W in No. 229, exchange of a solute Pt atom with a neighboring W vacancy, 2.74 Å jump with fractional vector 0.5, 0.5, 0.5
functional: RPBE
remark: not checked against measurements
migration energy E_m: 0.82 eV